With LDA, we obtain for ZrMoS2SeTe (P1, no. 1) (remark: doubtful: it includes the strain energy of another functional's geometry) a mixing enthalpy with respect to Cm Mo2S2SeTe and Cm Zr2S2SeTe of 60.61 meV per atom.